Computed values

When Ag2 S3 in No. 43 is calculated with r²SCAN and r²SCAN+rVV10 (remark: signs depend on the cell's orientation), the electrons' part of the Pockels coefficient (r13) is -1.95 pm/V, the electrons' part of the Pockels coefficient (r51) is -3.00 pm/V, the electrons' part of the Pockels coefficient (r33) is -2.51 pm/V, the electrons' part of the Pockels coefficient (r23) is 0.47 pm/V and the electrons' part of the Pockels coefficient (r42) is 0.54 pm/V.